Computed values

scandium mononitride (P63/mmc, No. 194), +1.12% [0001]/[1-100] shear strain by DFT (LDA) (remark: doubtful: the gap is so narrow that the bands may be inverted) -> hole mass (harmonic mean over directions) 0.326 m_e
TiNi3Al8 (C222, No. 21) by EAM (force field) (remark: doubtful: it relaxed to a cell whose proportions differ from the given one's by over 8%) -> volume 16.7 Å³/atom